* the gas-phase protolysis SnCl2 + H2O2 → Sn(OOH)Cl + HCl: ωB97M-V//ωB97X-D3(BJ) enthalpy of reaction at 298 K 47.2 kJ mol⁻¹, ΔrG(100 °C, 1 bar) 53.8 kJ mol⁻¹, ΔrG(200 °C, 1 bar) 55.3 kJ mol⁻¹, ΔrG(300 °C, 1 bar) 56.7 kJ mol⁻¹, ΔrG(400 °C, 1 bar) 57.9 kJ mol⁻¹
* ZrCpCl3 adsorbed on Al-terminated D023-ZrAl3(110): rev-vdW-DF2 (remark: this method missed its lab check on binding energies) adsorption free energy in the harmonic approximation at 200 °C and 10 Pa -0.18 eV, adsorption free energy in the harmonic approximation at 300 °C and 10 Pa 0.11 eV, adsorption free energy in the harmonic approximation at 400 °C and 10 Pa 0.40 eV